{"formula": "cubic cobalt disilicide", "sg": "Fm-3m", "case": "interstitial P diffusion, at the energy minimum P displaces one Co atom and sits on its lattice site", "xc": "r2SCAN+rVV10 on rescaled r2SCAN geometries", "remark": "not checked against measurements; reaching this path from the most stable site may cost more", "3D migration energy barrier E_m without zero-point correction [eV]": 2.85, "E_m for 3D diffusion (incl. r2SCAN ZPE) [eV]": 2.84}
{"formula": "cubic palladium", "sg": "Fm-3m", "case": "interstitial Br diffusion", "xc": "r2SCAN+rVV10 on rescaled r2SCAN geometries", "remark": "not checked against measurements; run without spin, though r2SCAN would give the crystal moments; the small cell strains the interstitial, raising its energy; the small cell strains the saddle, raising its energy; the barrier differs much at the rougher settings that chose the path", "3D migration energy barrier E_m without zero-point correction [eV]": 0.46, "E_m for 3D diffusion (incl. r2SCAN ZPE) [eV]": 0.44}
{"formula": "MoP", "sg": "P-6m2", "case": "O migration by the interstitial mechanism", "xc": "RPBE on rescaled r2SCAN geometries", "remark": "not checked against measurements", "3D migration energy barrier E_m without zero-point correction [eV]": 2.12, "E_m for 3D diffusion (incl. r2SCAN ZPE) [eV]": 2.10}
{"formula": "cubic cobalt monosilicide", "sg": "P2_13", "case": "interstitial I diffusion, at the energy minimum I displaces one Si atom and sits on its lattice site", "xc": "PBEsol on rescaled r2SCAN geometries", "remark": "not checked against measurements; the small cell strains the interstitial, raising its energy; the small cell strains the saddle, raising its energy", "3D migration energy barrier E_m without zero-point correction [eV]": 2.64, "E_m for 3D diffusion (incl. r2SCAN ZPE) [eV]": 2.64}
{"formula": "ScAl", "sg": "Pm-3m", "case": "B migration by the interstitial mechanism", "xc": "r²SCAN", "remark": "not checked against measurements; the whole cell distorts at a saddle, so it may depend much on the cell's size", "3D migration energy barrier E_m without zero-point correction [eV]": 0.74, "ZPE-corrected migration barrier for 3D diffusion [eV]": 0.69}
{"formula": "orthorhombic titanium disilicide", "sg": "Fddd", "case": "interstitial I diffusion, at the energy minimum I displaces one Si atom and sits on its lattice site", "xc": "r²SCAN", "remark": "not checked against measurements; the small cell strains the interstitial, raising its energy; the small cell strains the saddle, raising its energy; one hop wasn't confirmed by a DFT saddle, so a barrier may be higher", "3D migration energy barrier E_m without zero-point correction [eV]": 3.13, "ZPE-corrected migration barrier for 3D diffusion [eV]": 3.12}
{"formula": "cubic RuTi", "sg": "Pm-3m", "case": "interstitial N diffusion", "xc": "RPBE on rescaled r2SCAN geometries", "remark": "not checked against measurements", "3D migration energy barrier E_m without zero-point correction [eV]": 1.82, "E_m for 3D diffusion (incl. r2SCAN ZPE) [eV]": 1.79}
{"formula": "cubic Mo3Al", "sg": "Pm-3n", "case": "interstitial B diffusion", "xc": "RPBE on rescaled r2SCAN geometries", "remark": "not checked against measurements", "3D migration energy barrier E_m without zero-point correction [eV]": 0.57, "E_m for 3D diffusion (incl. r2SCAN ZPE) [eV]": 0.53}
{"formula": "hexagonal Ti2AlC", "sg": "P6_3/mmc", "case": "interstitial He diffusion", "xc": "r²SCAN", "remark": "not checked against measurements", "3D migration energy barrier E_m without zero-point correction [eV]": 3.98, "ZPE-corrected migration barrier for 3D diffusion [eV]": 4.04}
{"formula": "cubic trimolybdenum silicide", "sg": "Pm-3n", "case": "interstitial N diffusion", "xc": "r2SCAN+rVV10 on rescaled r2SCAN geometries", "remark": "not checked against measurements", "3D migration energy barrier E_m without zero-point correction [eV]": 0.75, "E_m for 3D diffusion (incl. r2SCAN ZPE) [eV]": 0.72}
{"formula": "hexagonal vanadium aluminum carbide", "sg": "P6_3/mmc", "case": "interstitial O diffusion", "xc": "RPBE on rescaled r2SCAN geometries", "remark": "not checked against measurements", "3D migration energy barrier E_m without zero-point correction [eV]": 5.24, "E_m for 3D diffusion (incl. r2SCAN ZPE) [eV]": 5.23}
{"formula": "cubic tungsten mononitride", "sg": "Pm-3m", "case": "interstitial He diffusion", "xc": "PBEsol on rescaled r2SCAN geometries", "remark": "not checked against measurements; a lower path may have been missed", "3D migration energy barrier E_m without zero-point correction [eV]": 5.22, "E_m for 3D diffusion (incl. r2SCAN ZPE) [eV]": 5.19}
{"formula": "cubic tungsten", "sg": "Pm-3n", "case": "interstitial Cl diffusion", "xc": "PBEsol on rescaled r2SCAN geometries", "remark": "not checked against measurements", "3D migration energy barrier E_m without zero-point correction [eV]": 1.09, "E_m for 3D diffusion (incl. r2SCAN ZPE) [eV]": 1.06}
{"formula": "hexagonal tungsten carbide", "sg": "P-6m2", "case": "interstitial He diffusion", "xc": "r2SCAN+rVV10 on rescaled r2SCAN geometries", "remark": "not checked against measurements", "3D migration energy barrier E_m without zero-point correction [eV]": 2.08, "E_m for 3D diffusion (incl. r2SCAN ZPE) [eV]": 2.06}
{"formula": "MoN", "sg": "Pnma", "case": "B migration by the interstitial mechanism, at rest B takes a site of N and pushes that atom out", "xc": "r2SCAN+rVV10 on rescaled r2SCAN geometries", "remark": "not checked against measurements", "3D migration energy barrier E_m without zero-point correction [eV]": 2.14, "E_m for 3D diffusion (incl. r2SCAN ZPE) [eV]": 2.10}
{"formula": "ZrC", "sg": "Fm-3m", "case": "B migration by the interstitial mechanism", "xc": "PBEsol on rescaled r2SCAN geometries", "remark": "not checked against measurements", "3D migration energy barrier E_m without zero-point correction [eV]": 0.64, "E_m for 3D diffusion (incl. r2SCAN ZPE) [eV]": 0.65}